r²SCAN+U gives MgFeF₆ [P4₂nm] (metal: Li, role: cathode) a mean voltage with Li down to 1.5 V of 3.73 V, a capacity for Li down to 1.5 V of 552 mAh/g and a change of volume with Li down to 1.5 V of 10 %. r²SCAN+rVV10 predicts that PbZrF₈ [I4̄m2] has a mean voltage with Li down to 1.5 V of 3.86 V, a capacity for Li down to 1.5 V of 238 mAh/g and a change of volume with Li down to 1.5 V of 26 %. r²SCAN+U gives chromium(IV) oxide [C2/m] (metal: Li, role: cathode, start: crystal) (remark: the crystal is unstable) a mean voltage with Li down to 1.5 V of 3.51 V. r²SCAN predicts that orthorhombic bismuth(III) fluoride has a mean voltage with Li down to 1.5 V of 2.86 V, a capacity for Li down to 1.5 V of 302 mAh/g and a change of volume with Li down to 1.5 V of 51 %.